Sc₇Ge₂Te₂(010) surface (No. 44), slab thickness = 20.6 Å; optB88-vdW; work function: 3.84 eV
LaPdPb (P-62m), (10-10) surface, 13.4 Å film; vdW-DF3-opt2; work function: 3.25 eV
PtSeTe(010) surface (No. 11), slab thickness = 9.8 Å; AM05; work function: 4.88 eV
Ta₄Ru(110) surface (No. 87), slab thickness = 15.3 Å; DFT-r2SCAN; work function: 4.04 eV
Ca₂AlSi(010) surface (No. 38), slab thickness = 6.6 Å; DFT-HSE06; work function: 3.42 eV
Mg3Au2Zn (P4/mmm), (101) surface, 9.4 Å film; MVS; work function: 3.81 eV
ordered In₀.₈₇₅Ga₀.₁₂₅Se, neutral Ga_{Se} (site 3 of 4) in a sheet, 32-atom supercell; DFT-r2SCAN (remark: doubtful); work function: 5.36 eV
ordered Sc₀.₇₅In₀.₂₅N(100) surface (No. 59), slab thickness = 8.0 Å; DFT-PBEsol; work function: 3.72 eV
UPAs(100) surface (No. 129), slab thickness = 9.5 Å; MVS (remark: doubtful); work function: 4.19 eV
Pd₃Au₄(010) surface (No. 71), slab thickness = 5.9 Å; r2SCAN+SOC; work function: 5.14 eV
VMn2Ga (Fm-3m), (110) surface, 4.1 Å film; LDA+SOC (remark: doubtful); work function: 4.68 eV
BaAu₆Ge(101̄0) surface (No. 166), slab thickness = 9.8 Å; WC; work function: 3.59 eV
UGe₃(111) surface (No. 221), slab thickness = 4.8 Å; PBEsol+SOC; work function: 4.08 eV
Zr₂TiSi₂(100) surface (No. 127), slab thickness = 13.6 Å; DFT (LDA); work function: 3.74 eV
CoPd₄Ni₃(112̄0) surface (No. 156), slab thickness = 5.3 Å; DFT-HSE06; work function: 4.61 eV
Ca₃Mg₂In₂, film, in (001) orientation,, ca. 10 Å thick, in the ordered crystal's own setting; DFT-PBEsol; work function: 2.60 eV